Calculated properties

We ran rev-vdW-DF2 on CCHCHC/Ru(10-11) and found that its shortest C-Ru distance (adsorbate C, surface Ru) is 2.07 Å, its d(C–C) in the adsorbate is 1.44 Å and its C–H bond length in the adsorbate is 1.09 Å.